Calculated properties

## PdPb₂ contact on GaN(0001̄)
r2SCAN with HSE06 band edges results
remark: this method failed its lab check
electron injection barrier: 2.08 eV
hole injection barrier: 1.07 eV

## Pm-3m AuZn(100) on I4/mmm Sr2TiO4(001)
r2SCAN+rVV10 with HSE06 band edges results
remark: this method failed a lab check: a barrier's change between two metals on one substrate
electron injection barrier: 0.27 eV
hole injection barrier: 3.26 eV